Calculated properties

Na4SeSO8 [F222, #22], substitutional N on the O site (N_{O}) (4-fold site), site fraction 1/16; DFT-LDA (remark: doubtful: it includes the strain energy of another functional's geometry); ΔE_sub: 4.64 eV